Simulation summary

monoclinic CsRbLu$_2$Se$_4$ (010) (C2/m), 6.3 Å thin film by PET-OMat-S (machine-learned potential) → surface energy γ 0.48 J/m^2
rhombohedral In$_5$P$_4$As (11-20) (R3m), 8.5 Å thin film by r2SCAN meta-GGA → surface energy γ 0.66 J/m^2
γ-ZrH (P42/mmc), (101) surface, 5.4 Å film by DFT (PBE) → surface energy γ 1.53 J/m^2
trigonal CdHgSeTe (11-20) (P3m1), 8.9 Å thin film by DFT (PBE) (remark: doubtful: it includes the strain energy of another functional's geometry) → surface energy γ 0.17 J/m^2